{"formula": "Hf₂ON₂", "sg": "P1, no. 1", "xc": "derived from evGW0 from r2SCAN and from G₀W₀@r2SCAN", "band gap increase from G0W0 to evGW0 [eV]": 0.11}